DFT results

## beta-Si3N4 [P63/m], Ti_Si-H_i associate, charge state 0, Cs symmetry
RPBE at r2SCAN's lattice results
bond length H-N (at the defect): 1.035 Å

## α-quartz SiO2, N_O-H_i associate, q = 0, point group C1
RPBE at r2SCAN's lattice results
bond length H-N (at the defect): 1.020 Å
distance H···O (to the nearest acceptor that the defect's H faces): 2.383 Å

## GaN, Sc_Ga-H_i associate, charge state +1, Cs symmetry
DFT-r2SCAN results
bond length H-N (at the defect): 1.023 Å
distance H···N (to the nearest acceptor that the defect's H faces): 2.229 Å
net spin moment: 0 μB

## AlN, H_i, charge state +1, C_3v symmetry
PBEsol at r2SCAN's lattice results
bond length H-N (at the defect): 1.024 Å
distance H···N (to the nearest acceptor that the defect's H faces): 2.547 Å

## orthorhombic Si2N2O [Cmc21], Al_Si-H_i associate, q = 0, point group C1
PBEsol at r2SCAN's lattice results
bond length H-N (at the defect): 1.044 Å
distance H···O (to the nearest acceptor that the defect's H faces): 2.454 Å

## cubic Sc2O3 [Ia-3], N_O-H_i associate, q = 0, point group C1
HSE06 at r2SCAN's lattice results
bond length H-N (at the defect): 1.025 Å
distance H···O (to the nearest acceptor that the defect's H faces): 1.927 Å

## ZnSe, N_Se-H_i associate, charge state 0, C_3v symmetry
PBEsol at r2SCAN's lattice results
bond length H-N (at the defect, 64-site cell, one k-point): 1.036 Å

## monoclinic HfO2 [P21/c], N on O's site next to interstitial H, charge +2, at a 3-fold site of O, C1 symmetry
DFT-r2SCAN results
bond length H-N (at the defect): 1.020 Å
distance H···O (to the nearest acceptor that the defect's H faces): 2.118 Å
net spin moment: 0 μB

## cubic BN, V_B-H_i associate, charge state 0, C_3v symmetry
RPBE at r2SCAN's lattice results
bond length H-N (at the defect): 1.028 Å
distance H···N (to the nearest acceptor that the defect's H faces): 1.999 Å